DFT results

We ran r2SCAN+rVV10 on SrTiO3 (perovskite, 8 f.u. cell, 6 Pb in place of Sr) (quasi-random site occupation (one cell), zero-stress geometry) (remark: not checked against measurements) and found that its energy relative to 0.25 perovskite SrTiO3 + 0.75 perovskite PbTiO3 is 17.7 meV per formula unit.